Simulation summary

crystal	case	theory	remark	coverage-induced shift of the transition-state energy from its clean-surface value, both relative to the gas phase [eV]
dissociation of adsorbed Rh(hfac)(CO)₂ into adsorbed Rh(hfac)(CO) and adsorbed CO on Rh(211) carrying 4.5 preadsorbed Si atoms per nm²	1.78 nm² cell, hfac: hexafluoroacetylacetonate	RPBE//rev-vdW-DF2	DFT didn't follow the whole path; it binds differently on the clean surface	0.69
Ir(CH₂CHCH₂)(CO)₃* → Ir(CH₂CHCH₂)(CO)₂* + CO* on Ir(111) precovered with 7.4 O atoms/nm²	cell cross-section 1.61 nm^2	optB88-vdW//rev-vdW-DF2	the same calculation in rev-vdW-DF2 missed its lab check on clean surfaces' barriers; the clean surface's value is doubtful	1.33
the reaction CH3OH* → CH3O* + H* on Mo(110) precovered with 8.9 Cl per nm²	1.12 nm² cell	rev-vdW-DF2	this method missed its lab check on clean surfaces' barriers; it binds differently on the clean surface	1.14